Compound & Space group & Case & Method & Remark & Result \\
\hline
YScSe & P4/nmm, tetragonal & +0.8% biaxial strain parallel to (001) & DFT-PBEsol & - & DOS within ~0.2 eV of E$_{F}$ 0.811 states/eV per atom; E(ε) − E(0) 1.309 meV/atom; average in-plane stress (tensile positive) 1.319 GPa \\
FeIr4Zn2Sn & P4/mmm & - & DFT (LDA) & - & DOS within ~0.2 eV of E$_{F}$ 0.293 states/eV per atom; spin polarisation near the Fermi level 4.98 %; arithmetic mean of the Voigt and Reuss shear moduli 92.96 GPa; Young's modulus (Voigt–Reuss–Hill average) 248.8 GPa; C11 401.1 GPa; C12 146.5 GPa \\
PuRu & Pm$\bar{3}$m, cubic & +2.4% uniaxial strain parallel to [110] & PBEsol+SOC & doubtful & DOS within ~0.2 eV of E$_{F}$ 2.407 states/eV per atom; largest local spin magnetic moment μ$_{spin}$ 4.223 Bohr magnetons; maximum absolute site-resolved orbital moment m$_{orb}$ 1.876 Bohr magnetons \\
ordered W$_{0.8}$Mo$_{0.2}$N & P$\bar{6}$m2, hexagonal & - & DFT-PBEsol & - & DOS within ~0.2 eV of E$_{F}$ 0.518 states/eV per atom \\
A15 Nb$_{3}$Sb & - & +2% uniaxial strain parallel to [001] & DFT-PBEsol & - & DOS within ~0.2 eV of E$_{F}$ 0.576 states/eV per atom; E(ε) − E(0) 5.915 meV/atom; axial stress under uniaxial loading (tensile positive) 5.426 GPa \\
VCrPt$_{6}$ & P4/mmm, tetragonal & +1.5% biaxial strain parallel to (001) & BEEF-vdW & - & DOS within ~0.2 eV of E$_{F}$ 1.059 states/eV per atom; spin polarisation near the Fermi level 50.55 %; largest local spin magnetic moment μ$_{spin}$ 3.231 Bohr magnetons; average in-plane stress (tensile positive) 3.749 GPa \\
Co$_{2}$CuIn$_{2}$ & I4/mmm, tetragonal & - & DFT-r2SCAN & - & DOS within ~0.2 eV of E$_{F}$ 0.631 states/eV per atom; spin polarisation near the Fermi level -66.57 %; largest local spin magnetic moment μ$_{spin}$ 1.770 Bohr magnetons \\
NbPt$_{3}$ & Pm$\bar{3}$m, cubic & -1.5% uniaxial strain parallel to [001] & DFT-r2SCAN & - & DOS within ~0.2 eV of E$_{F}$ 1.276 states/eV per atom; Fermi velocity averaged over the Fermi surface 2.618 10⁵ m/s; E(ε) − E(0) 2.059 meV/atom; axial stress under uniaxial loading (tensile positive) -2.884 GPa \\